{"formula": "(110) Co2TiGa surface", "sg": "Fm-3m", "xc": "DFT (r2SCAN)", "CO adsorption energy (r2SCAN) [eV]": -2.219}
{"formula": "La5Si2Bi2", "sg": "Cmce", "xc": "r2SCAN+rVV10", "elongation ratio of the Wulff shape": 1.05, "flatness of the Wulff polyhedron": 1.134, "Wulff area ratio A_{hkl}/A_total for the dominant form [%]": 25, "area-weighted mean surface energy from the Wulff construction [J m-2]": 0.91, "formation energy at a particle size of 5 nm [eV/atom]": -0.748, "particle sphericity from the Wulff construction": 0.94}
{"formula": "(210) B2 FeRh surface", "sg": "Pm-3m", "xc": "DFT (r2SCAN)", "surface formation energy [J m-2]": 2.4}
{"formula": "monoclinic ZrO2", "measured": "density = 5.83 g/cm³ (monoclinic), cohesive energy = 7.59 eV per atom (atomization enthalpy at 298 K, from measured heats, thermochemical cycle)", "xc": "DFT (r2SCAN)", "density ρ [g cm⁻³]": 5.78, "energy above the lowest-energy combination of other phases [meV per atom]": -364, "cohesive energy [eV/atom]": 7.53}
{"formula": "CaHg2Te3", "sg": "Cc", "xc": "r2SCAN+rVV10", "calculated E_gap [eV]": 0.8}
{"formula": "(210) tetragonal BaTiO3 surface", "xc": "PET-MAD, on structures that it relaxed and DFT didn't", "remark": "on (210), C next to Ba and Ti, H to O and Ti", "MLIP activation barrier E_a for CH4 dissociation from the gas phase at MLIP-optimized geometries [eV]": 1.08, "MLIP activation barrier E_a for dissociation of adsorbed CH4 at MLIP-optimized geometries [eV]": 1.46, "energy of the CH4 dissociation transition state, optimised and evaluated with a machine-learned interatomic potential [eV]": 1.08}
{"formula": "(100) Sr8Hf7VN16 surface", "sg": "C2/m", "xc": "DFT (PBEsol)", "surface formation energy [J m-2]": 0.7}
{"formula": "Hf3C2", "sg": "C2/m", "xc": "r2SCAN+rVV10", "ΔE_f [eV/atom]": -1.0}
{"formula": "GdNiGa4", "sg": "Cmcm", "xc": "DFT (r2SCAN)", "shear elastic modulus [GPa]": 53, "Young's modulus [GPa]": 135}
{"formula": "LuTi2Ga4", "sg": "I4/mmm", "xc": "DFT (r2SCAN)", "net magnetization [μB per atom]": 0.0}
{"formula": "ZnAlBS4", "sg": "I-4", "xc": "hybrid DFT (HSE06)", "calculated E_gap [eV]": 4.1}
{"formula": "LiSr3Pd", "sg": "Pnma", "xc": "DFT (r2SCAN)", "volume [Å3/atom]": 37}
{"formula": "Sc3Pd4", "sg": "R-3", "xc": "DFT (r2SCAN)", "density ρ [g cm⁻³]": 7.63, "energy above the lowest-energy combination of other phases [meV per atom]": -4, "cohesive energy [eV/atom]": 4.98, "DOS(E_F) [per eV per atom]": 0.49}
{"formula": "PbZn7In16O32", "sg": "P-43m", "xc": "Slack's formula on r2SCAN's elastic constants", "lattice thermal conductivity at 300 K from the Slack model [W m-1 K-1]": 1.5}
{"formula": "Y3AsTe3", "sg": "P2_1/m", "xc": "r2SCAN+rVV10", "ΔE_f [eV/atom]": -1.7}
{"formula": "(100) Ta2NiP surface", "sg": "P2_1/m", "case": "spin polarization neglected", "xc": "DFT (r2SCAN)", "surface formation energy [J m-2]": 2.4}